Computed values

CaH2PbO2Br2 (space group Cm), (010) face, film 9.7 angstroms in thickness
functional: DFT (r2SCAN)
ionization energy: 5.97 eV

PbSnSe2 (space group R3m), free-standing 2D crystal, 1L
functional: rVV10
remark: doubtful
ionization energy: 5.67 eV

SrNiO3 (space group P63mc), (10-10) face, film 9.3 angstroms in thickness
functional: r2SCAN+rVV10
ionization energy: 4.50 eV

CrSCl (space group P3m1), free-standing 2D crystal, N = 2 layers
functional: r2SCAN+rVV10
remark: doubtful
ionization energy: 7.02 eV

Pb4CdS3Se2 (space group R3m), (11-20) face, film 6.2 angstroms in thickness
functional: DFT-LDA
remark: doubtful: the cell's symmetry or starting geometry may have kept it from a lower structure
ionization energy: 4.91 eV

Ca2PtO4 (space group Pbam), (100) face, film 8.6 angstroms in thickness
functional: HISS+SOC
ionization energy: 5.71 eV

La5P4As (space group Immm), (010) face, film 12.0 angstroms in thickness
functional: DFT (r2SCAN)
ionization energy: 3.80 eV

CsCo3O6 (space group C2/m), (100) face, film 9.4 angstroms in thickness
functional: HISS
remark: doubtful: this k-mesh is coarse for a metal
ionization energy: 6.59 eV

SiSn (space group Pnnm), (010) face, slab thickness 12.7 Å, H-passivated
functional: LAK
ionization energy: 4.66 eV

InAl2As3 (space group Cc), (010) face, film 18.5 angstroms in thickness
functional: optB86b-vdW
ionization energy: 5.28 eV

InSbS3 (space group C2/m), free-standing 2D crystal, N = 2 layers
functional: r2SCAN+D3(BJ)
ionization energy: 5.99 eV

Bi2Sb2S3Se3, Sn_Sb defect (6-fold site) in a sheet, on 1 of 12 sublattice sites
functional: hybrid DFT (HSE06)
remark: doubtful
ionization energy: 5.17 eV

KCaSbI6 (space group P312), (11-20) surface, 11.8 Å film
functional: DFT (r2SCAN)
ionization energy: 6.38 eV

TlCuTiTe3 (space group P21/m), (010) surface, 7.8 Å film
functional: DFT (PBEsol)
ionization energy: 4.92 eV

Pb4SSe3 (space group C2/m), (010) face, film 4.3 angstroms in thickness
functional: DFT (PBEsol)
ionization energy: 4.82 eV

Hf3Ti2S4Se6 (space group Cm), free-standing 2D crystal, N = 2 layers
functional: rVV10
ionization energy: 5.64 eV